Calculated properties

| Crystal | System | Functional | Remark | Mean ICOHP of the intact back bonds to Si, Ti before the modification (surface Ti bonded to 3 H of the added atoms) [eV] | Mean ICOHP of the intact back bonds to Si, Ti after the modification (surface Ti bonded to 3 H of the added atoms) [eV] |
|---|---|---|---|---|---|
| a rearranged form of bare C54-TiSi2(001), after adsorbing 15.3 H per nm² | 1.57 nm² cell | r2SCAN+rVV10 | a rebuilt layer, which a real surface needn't reach; from a provisional projection | -1.90 | -1.78 |